DFT results

crystal; space group; system; method; remark; result
bare Mo(110) slab; -; inhibitor layer of acetic acid (bound by AcOH → C2H3O* + O* + ½ H2), 1.54 nm² cell; r2SCAN+rVV10; "this method missed its lab check on layers' densities and losses; the first product reacted further"; saturation coverage (until sites run out or further molecules gain over 1.7 eV less than the first) 3.9 molecules per nm²
reaction La(SH)3(g) + e⁻ → La(SH)2⁻(g) + SH(g); -; -; r2SCAN-D4//ωB97X-D3(BJ); "not checked against measurements; a ground state's spin is unsure"; thermochemical threshold energy at 0 K 3.03 eV
ordered Mg0.5Zn0.5Ag; #225; r2SCAN structure; HSE06; -; mean Fermi velocity 15.8 ×10⁵ m/s
bare Mo(110) vs. a-SiO2 (4.1 OH/nm²); -; "initial uptake of MoO2Cl2 after the inhibitor (dimethylamino)trimethylsilane (100 Pa; a full layer wherever it stays), precursor at 10 Pa"; transition-state theory on optB88-vdW//r2SCAN+rVV10 (no better than guessing on published processes); "r2SCAN+rVV10 missed its lab check on sticking probabilities; first steps on ideal surfaces, not a film's selectivity; one patch of a glass that a learned potential made; the slab has a lower form; this approach missed its lab check on selectivity; uptake on Mo(110) may be too high"; log10 of the uptake rate on Mo(110) over that on SiO2 (250 °C) 12.0
aluminum (110) surface, bare before adsorption, with 6.7 × 10¹⁴ H atoms/cm² adsorbed; -; 0.90 nm² cell; r2SCAN+rVV10; a rebuilt layer, which a real surface needn't reach; "mean Bader charge before the modification (lifted surface Al bonded to 5 H of the added atoms) -0.07 e; mean Bader charge after the modification (lifted surface Al bonded to 5 H of the added atoms) 2.25 e; mean length of the intact back bonds to Al before the modification (lifted surface Al bonded to 5 H of the added atoms) 2.822 Å; mean length of the intact back bonds to Al after the modification (lifted surface Al bonded to 5 H of the added atoms) 2.985 Å"
wurtzite AlN with Ca on 16.7% of the cation sites and Ti on 16.7% of the cation sites; -; stress-free, one quasi-random Al32Ca8Ti8N48 cell, uniform polarization reversal through the layered hexagonal structure; r2SCAN; not checked against measurements; "switching barrier 181.4 meV per formula unit; energy of the reversed state relative to the start, with the dopants left in place -4.3 meV per formula unit; spontaneous polarization (half the charge switched along c) 118.9 μC/cm²"
dried a-SiO2 with strained, exposed Si sites and 1.4 free OH/nm²; -; reaction O-H* + SiHCl3 → O-SiHCl2* + HCl, 1.45 nm² cell; rev-vdW-DF2//r2SCAN+rVV10; "r2SCAN+rVV10 missed its lab check on barriers; a higher saddle may lie on the way; one patch of a glass that a learned potential made; the slab has a lower form"; "activation barrier (from the adsorbed state) 0.89 eV; transition-state energy (relative to the separated reactants) 0.38 eV"
bare W(110) slab; -; "reaction Ta(NMe2)5 → Ta(NMe2)4* + NMe2* (Ta(NMe2)5 = pentakis(dimethylamido)tantalum) at a full inhibitor layer of (dimethylamino)trimethylsilane (bound by SiMe3(NMe2) → SiC5H14N* + ½ H2; 2.0 per nm²), less one molecule per cell,, 1.48 nm² cell, gas at 10 Pa"; transition-state theory on rev-vdW-DF2//r2SCAN+rVV10; "not checked against measurements; a product has no bond to the surface, and might desorb; its electronic state is in doubt; the product can fall back, so it assumes a further step that takes 1 s; the top may be a constrained point on the way into the layer; with estimated vibrations"; "log10 of the net rate per site in s⁻¹, ignoring competing reactions (150 °C) -7.3; log10 of the net rate per site in s⁻¹, ignoring competing reactions (250 °C) -9.4; log10 of the net rate per site in s⁻¹, ignoring competing reactions (350 °C) -10.8"
two-atom system of uncharged Ne and Tc in free space; -; lowest electronic state found, relative to the separate atoms; scalar-relativistic r2SCAN; "not checked against measurements; r2SCAN's free Tc atom has a configuration that isn't the lowest in CCSD(T)"; "interaction energy (0.8 Å apart) 163.0 eV; interaction energy (0.9 Å apart) 104.4 eV; interaction energy (1 Å apart) 68.77 eV; interaction energy (1.1 Å apart) 45.78 eV; interaction energy (1.2 Å apart) 30.01 eV; interaction energy (1.3 Å apart) 19.48 eV"
Rh(111) with a quarter monolayer of O; -; -; PBEsol; the added element's arrangement is assumed; work function 5.7 eV
F-decorated O vacancy close to the interface of Si4O5N2 on Si(001); -; 0.3 Å into the amorphous Si4O5N2 from interface 1; HSE06; "one site in one model; this method missed its lab check"; isotropic Si-29 hyperfine coupling of the atom with the most spin (charge state 0) -277.1 MHz
the Σ29 (423)[11-2] symmetric tilt grain boundary in L12 Al3Sc; -; -; r2SCAN; not checked against measurements; "grain boundary energy 1.046 J/m²; excess volume per area 0.35 Å"
NO on a fluorinated monoclinic HfO2(001) slab with 7.6 F in bridging sites per nm²; -; coverage 0.95 per nm², intact; r2SCAN+rVV10; "one of several forms of this termination; the surface is metastable, as it has a lower form"; "deformation energy of the surface 0.05 eV; deformation energy of the adsorbate 0.00 eV; interaction energy of the deformed adsorbate and surface -0.67 eV; nonlocal dispersion term of the adsorption energy -0.16 eV; zero-point energy change on adsorption 0.05 eV; highest harmonic wavenumber of the adsorbate 1960 cm-1"
CH2CH2OH* on Co(0001); -; -; optB88-vdW//rev-vdW-DF2; the same calculation in rev-vdW-DF2 missed its lab check; formation energy (against CH4(g), H2O(g) and H2(g)) 1.68 eV
Zn atom dissolved interstitially in amorphous MgAl2O4; -; charge 0, mean over cells' lowest sites; PBEsol on r2SCAN geometries; "not checked against measurements; a learned potential made the glass"; "solution energy (against bulk Zn) 1.79 eV; solution energy (against a free Zn atom) 0.21 eV"
amorphous TiO2 with 4.1 OH per nm², carrying the product of O-H* + Ru(tmm)(CO)3 → O-Ru(CO)3(tmm·H)*; -; reaction Ru(CO)3(tmm·H)* + H2 → RuH(CO)3(tmm·H)* + H* (with that H on an atom that held the fragment, and then RuC7H8O3 leaves to the gas), 1.46 nm² cell, gas at 10 Pa; transition-state theory on ωB97M-V//r2SCAN+rVV10; "not checked against measurements; a lower path may exist; an upper limit; one patch of a glass that a learned potential made"; "log10 of the net rate per site in s⁻¹, ignoring competing reactions (150 °C) -10.0; log10 of the net rate per site in s⁻¹, ignoring competing reactions (250 °C) -7.5; log10 of the net rate per site in s⁻¹, ignoring competing reactions (350 °C) -5.7; log10 of the net rate per site in s⁻¹, ignoring competing reactions (450 °C) -4.5"